DFT results

Q: What does GGA-PBEsol give for LaSnSbO₆ [No. 149] (remark: doubtful)?
A: The direction-averaged hole mass mh (harmonic mean) is 2.560 mₑ.

Task: estimate the MN12-L result for Hf₃S₅Te [No. 146].
Answer: direction-averaged hole mass mh (harmonic mean) 0.476 mₑ

Q: What does AM05 give for CsNaSe [P-6m2]?
A: The direction-averaged hole mass mh (harmonic mean) is 0.742 mₑ.

Task: estimate the GGA-PBEsol result for Au4SnSiS6 [Cm].
Answer: direction-averaged hole mass mh (harmonic mean) 0.644 mₑ, VRH shear modulus G 6.59 GPa, isotropic Young's modulus in the Voigt–Reuss–Hill (VRH) scheme 16.81 GPa, Voigt-Reuss-Hill Poisson ratio ν_VRH 0.275 and polycrystalline longitudinal sound velocity 1.826 km s⁻¹

Task: estimate the mBEEF result for TiSi₄C₅ [No. 119] (remark: doubtful).
Answer: direction-averaged hole mass mh (harmonic mean) 0.608 mₑ

Q: What does r2SCAN+D3(BJ) give for Al2Cl2I3Br [P1]?
A: The direction-averaged hole mass mh (harmonic mean) is 1.643 mₑ, the largest normal-mode wavenumber at the simulation cell's Brillouin-zone center is 370.6 cm-1 and the alloy formation enthalpy from the P1 parent compounds AlClBr₂ and AlClI₂ is 10.01 meV per atom.

Q: What does optB86b-vdW give for wolframite-type MgMoO4 [P2/c]?
A: The direction-averaged hole mass mh (harmonic mean) is 2.929 mₑ.

Task: estimate the TASK result for Sc₃InAl₂N₆ [No. 164].
Answer: direction-averaged hole mass mh (harmonic mean) 0.666 mₑ

Task: estimate the GGA-PBEsol result for InGaAl₃As₅ [No. 44].
Answer: direction-averaged hole mass mh (harmonic mean) 0.170 mₑ, VRH shear modulus G 36.82 GPa, isotropic Young's modulus in the Voigt–Reuss–Hill (VRH) scheme 93.58 GPa, Voigt-Reuss-Hill Poisson ratio ν_VRH 0.271 and Vickers hardness HV from an empirical formula 5.560 GPa

Task: estimate the r²SCAN result for BaAs₂B₂O₇ [No. 155].
Answer: direction-averaged hole mass mh (harmonic mean) 1.433 mₑ, VRH shear modulus G 48.28 GPa, isotropic Young's modulus in the Voigt–Reuss–Hill (VRH) scheme 123.8 GPa, C11 234.3 GPa and C12 67.19 GPa

Q: What does r²SCAN give for Sr₄AsI₅ [No. 12]?
A: The direction-averaged hole mass mh (harmonic mean) is 0.888 mₑ.

Q: What does GGA-PBEsol give for Mg₂Cd₃ZnS₆ [No. 21]?
A: The direction-averaged hole mass mh (harmonic mean) is 0.432 mₑ, the VRH shear modulus G is 19.64 GPa, the isotropic Young's modulus in the Voigt–Reuss–Hill (VRH) scheme is 53.32 GPa, the Voigt-Reuss-Hill Poisson ratio ν_VRH is 0.358 and the polycrystalline longitudinal sound velocity is 4.782 km s⁻¹.

Q: What does rMGGAC give for In₅As₄Sb [No. 119]?
A: The direction-averaged hole mass mh (harmonic mean) is 0.162 mₑ.

Task: estimate the DFT-LDA result for Tl₂ICl [No. 38].
Answer: direction-averaged hole mass mh (harmonic mean) 0.299 mₑ

Task: estimate the r²SCAN result for Y2AgAuS4 [Pm].
Answer: direction-averaged hole mass mh (harmonic mean) 0.554 mₑ and largest normal-mode wavenumber at the simulation cell's Brillouin-zone center 329.5 cm-1

Q: What does r²SCAN give for Si₃Ge₃N₈ [No. 9] (remark: doubtful)?
A: The direction-averaged hole mass mh (harmonic mean) is 1.402 mₑ.

Q: What does GGA-PBEsol give for Mg₂GeO₄ [No. 122] (remark: doubtful)?
A: The direction-averaged hole mass mh (harmonic mean) is 3.151 mₑ.

Task: estimate the SG4 result for RbKAuAs [No. 11] (remark: doubtful).
Answer: direction-averaged hole mass mh (harmonic mean) 1.544 mₑ

Q: What does WC give for RbKLaYO4 [P2/m]?
A: The direction-averaged hole mass mh (harmonic mean) is 1.157 mₑ and the largest normal-mode wavenumber at the simulation cell's Brillouin-zone center is 480.4 cm-1.

Task: estimate the HLE17 result for ZnGa₄As₄S [No. 160].
Answer: direction-averaged hole mass mh (harmonic mean) 0.157 mₑ

Task: estimate the mTASK result for SrSnF₆ [No. 166] (remark: doubtful).
Answer: direction-averaged hole mass mh (harmonic mean) 2.770 mₑ

Task: estimate the r²SCAN result for SrCd5O6 [C2/m] (remark: doubtful).
Answer: direction-averaged hole mass mh (harmonic mean) 0.966 mₑ

Q: What does r2SCAN+D4 give for CdHgZn₂Te₄ [No. 115]?
A: The direction-averaged hole mass mh (harmonic mean) is 0.163 mₑ.

Task: estimate the GGA-PBEsol result for Ga2Te2Se [I41md].
Answer: direction-averaged hole mass mh (harmonic mean) 0.267 mₑ and largest normal-mode wavenumber at the simulation cell's Brillouin-zone center 273.4 cm-1

Q: What does rVV10 give for Sc₂BiSbSe₄Te₂ [No. 8]?
A: The direction-averaged hole mass mh (harmonic mean) is 0.322 mₑ.

Q: What does GGA-PBEsol give for Sr₂ZrPdO₆ [No. 225] (remark: doubtful)?
A: The direction-averaged hole mass mh (harmonic mean) is 1.979 mₑ.

Task: estimate the rMS-RPBEl result for CaPbTe₂ [No. 166].
Answer: direction-averaged hole mass mh (harmonic mean) 0.322 mₑ

Q: What does optB86b-vdW give for MgCd₄Se₅ [No. 119]?
A: The direction-averaged hole mass mh (harmonic mean) is 0.222 mₑ.

Task: estimate the AM05 result for InGaAlP₃ [No. 8].
Answer: direction-averaged hole mass mh (harmonic mean) 0.256 mₑ

Task: estimate the r2SCAN+rVV10 result for ScInZn₂Rh₂O₈ [No. 12].
Answer: direction-averaged hole mass mh (harmonic mean) 1.772 mₑ and alloy formation enthalpy from the Imma parent compounds ScZnRhO₄ and InZnRhO₄ 3.436 meV per atom

Q: What does GGA-PBEsol give for Mg₂BeZnSe₄ [No. 121]?
A: The direction-averaged hole mass mh (harmonic mean) is 0.415 mₑ, the VRH shear modulus G is 22.89 GPa, the isotropic Young's modulus in the Voigt–Reuss–Hill (VRH) scheme is 60.70 GPa, the C11 is 74.91 GPa and the C12 is 48.74 GPa.

Task: estimate the HSE result for Na₃AsS₄ [No. 31] (remark: doubtful).
Answer: direction-averaged hole mass mh (harmonic mean) 2.567 mₑ